crystal, symmetry, case, functional, remark, result
gas-phase reaction AlMe2(hmds) → AlMe2 + hmds, -, hmds: bis(trimethylsilyl)amido, a collision-limit estimate on CCSD(T)//PBE0-D3(BJ), not checked against measurements, upper limit of log10 k∞ (k∞ in s⁻¹) at 200 °C -32.2; upper limit of log10 k∞ (k∞ in s⁻¹) at 300 °C -23.0; upper limit of log10 k∞ (k∞ in s⁻¹) at 400 °C -16.6
reaction Rh(Me-amd)(CO)2* + H* → Rh(CO)2* + HMe-amd* on Si-terminated MnP-type RhSi(011) (axes b < a < c), -, "HMe-amd: N,N'-dimethylacetamidine, Me-amd: N,N'-dimethylacetamidinate", rev-vdW-DF2, this method puts whole depositions too far uphill, ΔE_rxn (species adsorbed separately) -0.55 eV
removal of CO from gaseous Mo(CO)4(OH2) to leave Mo(CO)3(OH2), -, -, B2GP-PLYP-D3(BJ)//ωB97X-D3(BJ), not checked against measurements, dissociation energy at 0 K 1.60 eV
amorphous Al2O3 with 7.2 OH per nm², -, "C atom (in C3H7Cl2Si; bonded to 3 H and C) of reacted Si(nPr)Cl3 (split into C3H7Cl2Si (on O) and Cl (with no bond to the surface)), coverage 0.90 per nm²", r2SCAN ΔSCF on r2SCAN+rVV10 geometries, "not checked against measurements; one small patch, and a learned potential made the glass; the surface is metastable, as it has a lower form; other products may be lower", core-level C 1s binding-energy shift (relative to C bonded to 3 H and C in gaseous Si(nPr)Cl3) -0.93 eV; initial-state part of the C 1s shift (relative to C bonded to 3 H and C in gaseous Si(nPr)Cl3) -0.36 eV; final-state (screening) part of the C 1s shift (relative to C bonded to 3 H and C in gaseous Si(nPr)Cl3) -0.57 eV
Al8Mo3, C2/m, "Al-Mo divacancy, cell with β = 101°", RPBE + transition-state theory with r2SCAN vibrations, the same calculation in r2SCAN missed its lab check on diffusion in compounds; a lower path may exist; uses lower magnetic states in which it wasn't relaxed; the path runs obliquely to this direction, log10 of the defect diffusion coefficient along the a axis in cm²/s at 300 °C -31.3
C penetration into stepped Ir(211), -, "carbon at 1.4 atoms per nm², moving from its lowest energy minimum at depths up to 2.15 Å to its lowest at depths of 2.15 to 4.3 Å", RPBE on rescaled rev-vdW-DF2 geometries, -, overall classical barrier height (ZPE excluded) 2.53 eV
reaction WCl6(g) + SiH3N(CH3)2(g) → W(N(CH3)2)Cl5(g) + SiH3Cl(g) (ligand exchange), -, -, ωB97M-V//ωB97X-D3(BJ), -, Eckart tunnelling correction κ for the highest-energy TS at 100 °C 1; Eckart tunnelling correction κ for the highest-energy TS at 200 °C 1; Eckart tunnelling correction κ for the highest-energy TS at 300 °C 1; Eckart tunnelling correction κ for the highest-energy TS at 400 °C 1
Ruddlesden-Popper phase Ca2TiO4, -, "(001) film at 0% biaxial strain, space group Pbca, the ideal Ruddlesden-Popper cell's axes a ≤ b, single domain at 0 K and fixed strain", r2SCAN+rVV10 with PBEsol's Born charges and ε∞, this method missed its lab check, min. principal dielectric constant (static) 18.1; middle eigenvalue of the static dielectric tensor 61.3; largest principal zero-frequency dielectric constant 83.1
rhodium, "Fm-3m, No. 225", Mn_Rh at the ISF on the (111) plane, r2SCAN, this method missed its lab check, "change in fault energy per 1% of sites, estimated for a dilute random solid solution -9.9 mJ/m²"
the gas-phase reaction Al(CH3)2Cp → Al(CH3)2 + Cp, -, -, a collision-limit estimate on ωB97M-V//PBE0-D3(BJ) with Lindemann falloff, not checked against measurements, "log10 of an upper bound on the rate constant in s⁻¹ at 300 °C, in 100 Pa of N2 -12.0"
"atomic H adsorbed on GaAs(100)-(2×2), ending in As-S pairs", -, adsorbate surface density 0.78 × 10¹⁸ m⁻², HSE06-D3//r2SCAN+rVV10, not checked against measurements; a bond of the surface opens, "adsorption energy, defined as E(adsorbate/surface) − E(surface) − E(free adsorbate) -1.91 eV; adsorption energy with respect to 1/2 H2(g) 0.36 eV"
removal of OCH2CF3 from gaseous SnCl3(OCH2CF3) to leave SnCl3, -, -, PBE0-D3(BJ)//ωB97X-D3(BJ), not checked against measurements, dissociation energy at 0 K 2.92 eV
Si–O bond cleavage in SiH2(OH)–OSiH3 (HSQ cluster model) by HF2⁻ in aqueous solution, -, "with 3 extra explicit water molecules and 1 M etchant, via an associative route", ωB97M-V/C-PCM//B3LYP-D4, this method missed its lab check, "Gibbs energy change ΔG for forming the prereaction complex from the separated reactants at 25 °C 26.9 kJ/mol; ΔG_TS1 relative to the sum of the isolated reactants (Si–F bond making, T = 25 °C) 43.9 kJ/mol; relative Gibbs energy of the intermediate adduct (25 °C, separated reactants taken as zero) 23.3 kJ/mol; ΔG of the product complex vs. separated reactants (25 °C) 4.2 kJ/mol"
adsorbed NH3 on Cu(111), -, -, detailed balance with unit sticking on r2SCAN+rVV10//rev-vdW-DF2, the same calculation in rev-vdW-DF2 missed its lab check on binding energies, common logarithm of the desorption rate coefficient k_des in s⁻¹ at 200 °C 7.1; common logarithm of the desorption rate coefficient k_des in s⁻¹ at 300 °C 8.4; common logarithm of the desorption rate coefficient k_des in s⁻¹ at 400 °C 9.3
N_O in a-Ga2O3, -, "for E_F at the conduction band minimum and ½N2 and ½O2 reservoirs, at the oxygen site formerly bound to gallium at 1.85, 1.85 and 1.96 Å", HISS, "a learned potential made the glass; not checked against measurements, and a related check on crystals missed; a single hole may be bound too weakly; one site in one model", "E_form, charge state 0 5.11 eV"
IGZO, "P2/m, No. 10", "O-site N, Ga and Zn ordered in rows, charge +1, spin 1, on the O site with 2 Ga and 2 Zn at a mean 1.99 Å, about Cs symmetry, nucleus: O with 1 Zn at 1.97 Å and 3 In at 2.17 to 2.18 Å, 2.84 Å from the atom with the most spin, mean of 2 alike", DD-PBE0 on HSE06 geometries, this charge is never the stable one, isotropic ¹⁷O HFCC -9.31 MHz; electron–nuclear dipolar coupling constant T for ¹⁷O (A∥ = A_iso + 2T) -6.63 MHz; ¹⁷O quadrupolar coupling constant C_Q -1.17 MHz; N↑ − N↓ in the atom's Voronoi cell 0.076 electrons
a shorted capacitor of wurtzite Ga0.67Sc0.33N (0001) between Ti-ended TiN(111) electrodes, -, "8 cation planes thick, ordered alloy with zigzag chains of the rarer cation, rock-salt TiN strained to fit the film, single domain", r2SCAN+rVV10, this method missed its lab check; an interface reacted; includes any change in the interface's bonding, Φ_n(P away from electrode) − Φ_n(P toward electrode) 0.73 eV; ferroelectric modulation of the electron barrier height after scaling to a thick film (polarisation away from minus towards the electrode) 0.75 eV; effective screening length of the electrodes 0.029 Å
gas-phase reaction SiMe3(SiH3) → SiMe2(SiH3) + Me, -, -, PBE0-D3(BJ), -, bond dissociation enthalpy at 298 K 356.5 kJ/mol; entropy of reaction at 298 K and 1 bar 173 J/(mol K)
α-cristobalite SiO2(101) with 4.9 single silanols per nm², -, "C atom (in C8H19N2OW; bonded to 3 H and C; one of 6 alike) of the adsorbed product of the step O-W(NtBu)2(NMe2)* + H2O → O-W(NtBu)2(OH)* + HNMe2 (earlier: W(NtBu)2(NMe2)2 binds at O-H and loses NMe2 as HNMe2), coverage 0.61 per nm²", HSE06 ΔSCF on r2SCAN+rVV10 geometries, not checked against measurements; the product may have lower forms, core-level C 1s binding-energy shift (relative to C bonded to 3 H and C in gaseous W(NtBu)2(NMe2)2) 0.08 eV
gas-phase dissociation SiHMeCl⁻ → SiHCl + CH3⁻, -, -, ωB97M-V//ωB97X-D3(BJ), not checked against measurements, 0 K dissociation energy 4.01 eV
gaseous TeCl(NHMe), -, name: chloro(methylamido)tellurium, ωB97X-D3(BJ), -, zero-point energy correction 1.523 eV; smallest harmonic wavenumber 89 cm-1; highest normal-mode frequency (harmonic) 3611 cm-1
Lu5Ge3C, P63/mcm, -, r2SCAN, -, lattice parameter along the a axis 8.236 Å; lattice constant c 6.276 Å
F on O's site in amorphous In-Ga-Zn oxide (In:Ga:Zn = 3:2:1), -, "at an O site originally bonded to In at 2.08 Å, In at 2.13 Å, In at 2.27 Å", HSE06, a learned potential made the glass; not checked against measurements; one site in one model, charge-state transition level (+/-) under the CBM -0.45 eV
gas-phase ion-pair formation e⁻ + AlMe(NEtMe) → Al(NEtMe)⁺ + CH3⁻ + e⁻, -, -, PBE0-D3(BJ)//ωB97X-D3(BJ), not checked against measurements, thermodynamic threshold (T = 0 K) 9.40 eV